DFT results

Within r²SCAN+rVV10 shifted to the HSE06 gap, Rb2Li2TiSe4 (P42/mcm) is found to have a refractive index at long wavelengths of 2.12, an electronic permittivity of 4.49, a refractive index at 589 nm of 2.25, a birefringence at long wavelengths of 0.005, a birefringence at 589 nm of 0.009 and an onset of direct absorption at 1 per μm of 3.16 eV. Within r²SCAN shifted to the HSE06 gap, CsAmW2O8 (C2/c) is found to have a refractive index at long wavelengths of 2.02, an electronic permittivity of 4.08, a refractive index at 589 nm of 2.06, a birefringence at long wavelengths of 0.052, a birefringence at 589 nm of 0.056 and a Abbe number of 35. monazite-type bismuth orthophosphate (P21/c, No. 14) was studied in r²SCAN shifted to the HSE06 gap, where its refractive index at long wavelengths equals 2.00, its electronic permittivity equals 3.98, its refractive index at 589 nm equals 2.03, its birefringence at long wavelengths equals 0.045, its birefringence at 589 nm equals 0.047 and its Abbe number equals 37. K3PdHS2O6Cl2 (Cmc21) was studied in r²SCAN shifted to the HSE06 gap, where its refractive index at long wavelengths equals 1.73, its electronic permittivity equals 2.99, its refractive index at 589 nm equals 1.78, its birefringence at long wavelengths equals 0.139, its birefringence at 589 nm equals 0.176 and its Abbe number equals 20.